First-principles data

## W-Au compound WAu3 [Pmmn], +1.5% uniaxial deformation along [010]
DFT (r2SCAN) results
longest distance from W to its first shell of neighbours: 3.053 Å
mean transverse strain: -0.544 %

## W-Ir-Co compound WIrCo2 [Cmcm]
DFT-PBEsol results
longest distance from W to its first shell of neighbours: 2.674 Å

## NbWRu2Ni4Si10 [C2], at 3 GPa
DFT (r2SCAN) results
longest distance from W to its first shell of neighbours: 2.905 Å
change in volume: -1.583 %